Q: What does r²SCAN give for ScAlTiO5 [P21/c]?
A: The density is 4.02 g/cm³, the energy above competing phases is 128 meV/atom and the cohesive energy is 6.67 eV/atom.